DFT results

Compound & Case & Theory & Remark & Molecular adsorption energy (negative if bound) [eV] \\
\hline
a-SiO2 (4.1 OH/nm²) & trimethylindium adsorbed on a full inhibitor layer of (dimethylamino)trimethylsilane (bound by SiMe3(NMe2) + H* → SiC3H9* + C2H7N; 2.8 per nm²), less one molecule per cell,, simulation cell cross-section 1.45 nm² & r2SCAN+rVV10 & not checked against measurements; one patch of a glass that a learned potential made; the slab has a lower form & -0.72 \\
clean Ru(0001) surface & pentakis(dimethylamido)tantalum adsorbed on a full inhibitor layer of butanethiol (bound by BuSH → C4H9S* + ½ H2; 5.7 per nm²), less one molecule per cell,, simulation cell cross-section 1.57 nm² & rev-vdW-DF2//r2SCAN+rVV10 & not checked against measurements & -0.61 \\
bare TiN(100) & tricarbonyl(1,3-cyclohexadiene)ruthenium adsorbed on a full inhibitor layer of pyridine (bound by pyridine → C5H4N* + ½ H2; 4.5 per nm²), 1.78 nm² cell & r2SCAN+rVV10 & not checked against measurements; its electronic state is in doubt & -0.54 \\
clean Mo(110) surface & bis(ethylbenzene)molybdenum adsorbed on a full inhibitor layer of acetic acid (bound by AcOH → C2H3O* + O* + ½ H2; 3.9 per nm²), less one molecule per cell,, simulation cell cross-section 1.54 nm² & rev-vdW-DF2//r2SCAN+rVV10 & not checked against measurements; the adsorbed precursor is ionized, so this holds only at about one per cell & -1.49 \\
bare Cu(111) & bis(ethylcyclopentadienyl)ruthenium adsorbed on a full inhibitor layer of hexanethiol (bound by HexSH → C6H13S* + ½ H2; 6.1 per nm²), 1.48 nm² cell & optB88-vdW//r2SCAN+rVV10 & not checked against measurements & -0.58 \\
clean Pt(111) surface & H2 adsorbed on a full inhibitor layer of (dimethylamino)trimethylsilane (bound by SiMe3(NMe2) → SiC5H14N* + ½ H2; 1.8 per nm²), simulation cell cross-section 1.67 nm² & optB88-vdW//r2SCAN+rVV10 & r2SCAN+rVV10 missed its lab check on layers' densities and losses & -0.07 \\
a-Al2O3 (7.2 OH/nm²) & bis(ethylcyclopentadienyl)ruthenium adsorbed on a full inhibitor layer of butylphosphonic acid (bound by BuPO3H2 + OH* → PC4H10O3* + H2O; 5.4 per nm²), less one molecule per cell,, simulation cell cross-section 1.11 nm² & HSE06-D3(BJ)//r2SCAN+rVV10 & not checked against measurements; one patch of a glass that a learned potential made; the reference layer relaxed to a lower form; the slab has a lower form & -0.81 \\
clean Rh(111) surface & aniline adsorbed, simulation cell cross-section 0.99 nm² & rev-vdW-DF2//r2SCAN+rVV10 & this method missed its lab check on desorption; its electronic state is in doubt; r2SCAN+rVV10's magnetism here may be an artefact & -2.84 \\